HSE12 predicts that a neutral Re-on-Nb antisite (site 2 of 2) in Nb2WReSe8 in Pmm2 (24-atom cell) has a total spin magnetic moment of the cell of 0.877 μB and a largest atomic spin magnetic moment of 0.228 μB. PBEsol predicts that a neutral Ga vacancy defect (site 4 of 5) in Ga7AlN6P2 in No. 6 (32-site supercell) (remark: doubtful: the moment doesn't fit the electron count, so bands are partly filled on this k-mesh) has a total spin magnetic moment of the cell of 1.145 μB and a largest atomic spin magnetic moment of 0.192 μB. r2SCAN gives Bi substituting for S (site 1 of 3) in BeLa3AlS7 in P63 (1 in 28) a total spin magnetic moment of the cell of 1 μB and a largest atomic spin magnetic moment of 0.193 μB. PBEsol gives O-site N in barium iron niobate in No. 225 (sublattice concentration 1/24) (remark: not the ground state; doubtful: the moment doesn't fit the electron count, so bands are partly filled on this k-mesh) a total spin magnetic moment of the cell of 18.78 μB and a largest atomic spin magnetic moment of 3.849 μB. LDA predicts that a neutral Sc vacancy defect (site 1 of 4) in Sc4In2AlN7 in No. 8 (42-site supercell) (remark: doubtful) has a total spin magnetic moment of the cell of 0.992 μB. r2SCAN predicts that Co substituting for Cu (site 2 of 2) in Cu2ZnGeTe4 in I-4 (1 in 10) (remark: doubtful: the moment doesn't fit the electron count, so bands are partly filled on this k-mesh) has a total spin magnetic moment of the cell of 2.368 μB and a largest atomic spin magnetic moment of 2.131 μB. PBEsol predicts that a neutral Na vacancy (2-fold site) in RbNa5As2 in Immm (32-atom cell) (remark: doubtful: the moment doesn't fit the electron count, so bands are partly filled on this k-mesh) has a total spin magnetic moment of the cell of 0.859 μB and a largest atomic spin magnetic moment of 0.090 μB. r2SCAN gives Mg-site Mn in Mg2PN3 in No. 36 (sublattice concentration 1/16) a total spin magnetic moment of the cell of 5 μB and a largest atomic spin magnetic moment of 4.132 μB. PBEsol predicts that Se-site As (next to 6 Sn) in SrSn2Se3 in No. 164 (sublattice concentration 1/12) (remark: doubtful: the moment doesn't fit the electron count, so bands are partly filled on this k-mesh) has a total spin magnetic moment of the cell of 0.610 μB and a largest atomic spin magnetic moment of 0.055 μB. PBEsol predicts that O-site N (6-fold site) in Ca4O3F2 in No. 12 (sublattice concentration 1/9) has a total spin magnetic moment of the cell of 1 μB. r2SCAN+rVV10 predicts that Cu-site Fe in Ru2NiCu in No. 123 (sublattice concentration 1/9) (remark: doubtful: the cells may be in different spin or electronic states, so their differences needn't come from the stated change) has a total spin magnetic moment of the cell of 8.573 μB. r2SCAN gives Ca-site La in SrCaO4 in No. 5 (sublattice concentration 1/9) a total spin magnetic moment of the cell of 1 μB and a largest atomic spin magnetic moment of 0.521 μB.